First-principles data

Q: What does PBEsol give for a (001)-oriented surface of theta-Ga$_{2}$Cu (17.3 Å film)?
A: The surface energy per unit area is 1.07 J m-2.

Q: What does AM05 give for Mg on the Ag site (4-fold site) in Sr-Ag-Zn-Al compound Sr$_{2}$Ag$_{3}$ZnAl$_{4}$ (C222, #21) (1 in 9)?
A: The average DOS within approximately ±0.4 eV of the Fermi level is 0.467 states/eV per atom.

Task: estimate the HSE06 result for the (10-10) surface of Ag2V3S6Se (P-62m) (4.7 Å film).
Answer: calculated VBM–CBM gap 0.00 eV

Task: estimate the PBEsol result for K on the Hf site in hafnium germanide Hf$_{2}$Ge (I4/mcm, #140) (1 in 16).
Answer: average DOS within approximately ±0.4 eV of the Fermi level 0.658 states/eV per atom

Task: estimate the r2SCAN result for Zn substituting for Mg in Mg2WRh3 (P4/mmm) (1 in 8).
Answer: a 2.915 Å, c 10.28 Å, ⟨d⟩ from the doped site to its 12 NNs 2.732 Å and relative change in volume per atom -0.894 %

Q: What does HISS+SOC give for a (110) film of ScAuZnAl (about 9 Å thick)?
A: The calculated VBM–CBM gap is 0.00 eV.

Task: estimate the PBEsol result for the Hf-Cr-Al compound HfCrAl$_{4}$ (Pmma, #51).
Answer: a 7.599 Å, lattice parameter b 3.916 Å and c 6.555 Å

Q: What does HSE06 give for ordered BiSb$_{2}$O$_{4}$Br$_{0.5}$Cl$_{0.5}$ (I4/mmm, #139) (remark: doubtful: it includes the strain energy of another functional's geometry)?
A: The enthalpy of formation is -1.16 eV per atom.